Calculated properties

| Compound | Symmetry | System | Theory | Result |
|---|---|---|---|---|
| AgReO4 | No. 88 | - | DFT-PBEsol | static dielectric constant 9.5 |
| RbTlTe | Pnma | (010) surface, 7.7 Å film | BLYP+D3(BJ) | calculated smallest direct gap 1.053 eV |